Calculated properties

r²SCAN run on MoP (P-6m2), O trapped at a vacancy of Mo (remark: not checked against measurements) finished: log₁₀ cv for 50% O trapping at 100 °C (cv in vacancies per host atom) = -13.3, log₁₀ cv for 50% O trapping at 400 °C (cv in vacancies per host atom) = -7.8, log₁₀ cv for 50% O trapping at 800 °C (cv in vacancies per host atom) = -5.3